Calculated properties

Within DD-r2SCANH with spin-orbit coupling, LiWSbO6 (space group P312) is found to have a computed band gap of 4.59 eV.
Y4InN5 (space group P2/m) was studied in DFT-r2SCAN, where its ΔE_f equals -1.53 eV atom⁻¹.
Within r2SCAN+rVV10, Pd14Ag4Hg16Cd15S10 (space group P-4m2) is found to have a mean atomic volume of 20.5 Å3/atom.
Within DFT-r2SCAN, CaAgTe2 (space group P21/c) is found to have a ρ of 5.94 g/cc, a decomposition energy ΔE_d (compound minus competing phases) of 110 meV atom⁻¹ and a cohesive energy per atom of 3.26 eV atom⁻¹.
Within DFT-r2SCAN, CrPt2 (space group I4/mmm) is found to have a net spin moment of 0.00 μB/atom.
Within r2SCAN+rVV10, BaSn2Sb2 (space group P6_3/mmc) is found to have a shear modulus of elasticity of 25 GPa and a Young's modulus of 62 GPa.
Hf3ZrCrFeAl6 (space group R3m) was studied in DFT-r2SCAN (remark: the magnetic order is undecided), where its maximum atomic magnetic moment μ_max equals 3.02 μ_B, its saturation magnetization equals 0.23 T, its absolute DOS spin polarization at E_F equals 43 % and its energetic preference for ferromagnetism over the lowest-lying alternative ordering equals 3 meV per magnetic atom.
MgFe4Al2Si (space group P4/mmm) was studied in DFT-r2SCAN, where its shear modulus of elasticity equals 79 GPa and its Young's modulus equals 197 GPa.
Within r2SCAN+rVV10, MgCd2TeSe2(100) (space group I-4m2) is found to have a surface energy per unit area of 0.47 J/m2.
Within DFT-r2SCAN, FePd7Be8 (space group Fd-3m) is found to have a computed band gap of 0.00 eV.
Mg2SnPBr3 (space group P-3m1) was studied in r2SCAN+rVV10, where its ΔE_f equals -1.18 eV atom⁻¹.
BeB2O4 (space group P2_1/m) was studied in DFT-r2SCAN, where its net spin moment equals 0.00 μB/atom.
ZrTiCr2Ge2 (space group I4mm) was studied in DFT-r2SCAN, where its ΔE_f equals -0.50 eV atom⁻¹.
Within DFT-r2SCAN, Mg6As (space group P21/m) is found to have a ΔE_f of -0.24 eV atom⁻¹.
Within r2SCAN+rVV10, 1T-ZrSe2 (space group P-3m1) is found to have a net spin moment of 0.00 μB/atom.
Within r2SCAN+U+rVV10, VMoF8 (space group P-1) (remark: the magnetic order is undecided) is found to have a maximum atomic magnetic moment μ_max of 1.53 μ_B, a saturation magnetization of 0.25 T and an energetic preference for ferromagnetism over the lowest-lying alternative ordering of 0.0 meV per magnetic atom.